Q: What does rev-vdW-DF2//r2SCAN+rVV10 give for the removal of one surface atom as InBr3(g) on surface formed by adsorbing HBr on bare InP(110) at an areal density of 4.1 nm⁻² (1.47 nm² cell) (remark: not checked against measurements; an upper bound)?
A: The energy required for removal at the least strongly held site found, any ligands being taken from the surface is 3.76 eV.

Q: What does ωB97M-V//r2SCAN+rVV10 give for BH3 adsorbed on Si(100)-(2×1), with one H on each dimer atom (coverage 0.85 per nm², intact) (remark: not checked against measurements; counts from the monomer, though the vapour can be largely dimers)?
A: The ΔE_ads (negative means binding) is -0.69 eV.

Q: What does DFT-r2SCAN give for the F-vacancy pair (F_O–Vac_O) in monoclinic HfO2 (on the O site with 3 Hf neighbours at a mean 2.08 Å and the O site with 3 Hf neighbours at a mean 2.08 Å, net spin 0 μB at charge +3 and 1 μB at charge +2) (remark: the pair isn't bound at some charges; the host also self-traps holes; such energies were too low in their lab check)?
A: The vertical photoluminescence energy for hole capture at charge +2 is 1.46 eV and the vertical optical transition energy for hole ionization at q = +3 is 3.92 eV.

Q: What does DFT-r2SCAN give for the (111) lamella of four hexagonal-stacked layers in GaN (F-43m) (both faces together)?
A: The expansion normal to the fault plane is -0.013 Å and the electron potential-energy step across the fault, towards the cation face is 0.356 eV.

Task: estimate the DFT-r2SCAN result for an In atom (bonded to 4 O and 1 H; to 5 O without the defect; 2.26 Å from the defect) at an O vacancy holding one H (charge -1; as H on metal; the missing O was bonded to 2 In, 1 Ga and 1 Zn; nearest metals Zn at 1.6 Å, Ga at 2.2 Å, In at 2.4 Å, Ga at 3.1 Å and In at 3.3 Å) in amorphous InGaZnO4 (remark: such values missed their lab check, which had only other elements; a learned potential made the glass; metals trap two of the electrons, and in HSE06 such forms are almost never as stable as charge +1).
Answer: ¹¹⁵In quadrupole coupling C_Q (eQV_zz/h) 206 MHz and electric field gradient asymmetry parameter 0.89

Q: What does binary-encounter-Bethe (BEB) theory on Hartree-Fock orbitals with an ωB97M-V threshold give for gaseous SnMe3(SMe) (name: (methanethiolato)trimethyltin) (remark: not checked against measurements)?
A: The Maxwellian-averaged ionization rate coefficient at an electron temperature of 2 eV is 7.5e-16 m³/s, the Maxwellian-averaged ionization rate coefficient at an electron temperature of 3 eV is 5.2e-15 m³/s, the Maxwellian-averaged ionization rate coefficient at an electron temperature of 5 eV is 3e-14 m³/s and the Maxwellian-averaged ionization rate coefficient at an electron temperature of 10 eV is 1.5e-13 m³/s.

Q: What does DFT-r2SCAN give for polar orthorhombic (Pca21) Hf0.5Zr0.5O2 with Sc on 6.25% of the cation sites and compensating vacancies on 1.56% of the O sites ((001) film at -3% biaxial strain, one quasi-random Hf15Zr15Sc2O63 cell, single domain, axis 1 the long one and 3 along the polarization as counted from fluorite) (remark: not checked against measurements)?
A: The piezoelectric stress coefficient e31 is -0.41 C/m², the piezoelectric stress coefficient e32 is -1.69 C/m², the piezoelectric stress coefficient e15 is 0.05 C/m² and the piezoelectric stress coefficient e24 is 0.88 C/m².

Q: What does r2SCAN-D4/SMD//B3LYP-D4 give for the aqueous cleavage of the Si-H bond of Si(SiH3)3-H (a cluster model of silicon) by HO2⁻ (keeping its O-O bond) (3 further explicit waters, etchant at 1 mol/L, associative path) (remark: this method missed its lab check)?
A: The largest free energy barrier at 25 °C measured from the reactants or any preceding minimum is 62.2 kJ mol⁻¹ and the base-10 logarithm of the per-bond Eyring rate in s⁻¹ at 25 °C and an etchant concentration of 1 mol L⁻¹ is 1.9.

Q: What does HISS give for an O vacancy near the interface of amorphous HfO2 on amorphous InGa3Zn2O8 (2.5 Å into the amorphous InGa3Zn2O8 from interface 1, at a site bonded to 2 Ga + 1 In, Fermi level at the VBM of amorphous InGa3Zn2O8, against O2 molecules) (remark: one site in one model; includes a wider rearrangement of the stack; a lower structure may be missing; not checked against measurements)?
A: The defect formation energy in charge state +2 is -3.35 eV.

Q: What does PBE0-D3(BJ) give for the gas-phase reaction TaF5(NHMe2) → TaF5 + HNMe2 (remark: not checked against measurements)?
A: The DH_298 (bond dissociation enthalpy) is 136.7 kJ mol⁻¹ and the molar reaction entropy Δ_rS_m at 298 K and 1 bar is 166 J/(mol K).

Q: What does LDA on r2SCAN+rVV10 geometries give for Al substituting for Hf paired with an O vacancy at the 180° domain wall on (110) in polar orthorhombic (Pca2₁) Hf0.5Zr0.5O2 (with the tetragonal pattern reversed and the polar layers in register, cations ordered in planes that alternate along c, charge +1, defect at (0, 0, 0) and (0.25, -0.25, -0.25) of the non-polar parent's cell, 3-fold O site, one defect per 74 Å² of wall) (remark: not checked against measurements; uncorrected for its images' field, which can attract the wall; the defect changes its form as the wall passes)?
A: The abs(E_domain 1 − E_domain 2) of the defect is 0.634 eV.

Q: What does B2GP-PLYP-D3(BJ)//ωB97X-D3(BJ) give for the gas-phase dissociative ionization e⁻ + ZnEt2(OMe2) → ZnEt2 + Me2O⁺ + 2 e⁻ (remark: not checked against measurements)?
A: The thermochemical onset at 0 K is 10.11 eV.